DFT results

| Compound | Symmetry | Theory | Bulk modulus [GPa] |
|---|---|---|---|
| hexagonal NbTiSi2 | P-6m2, No. 187 | PBE | 148 |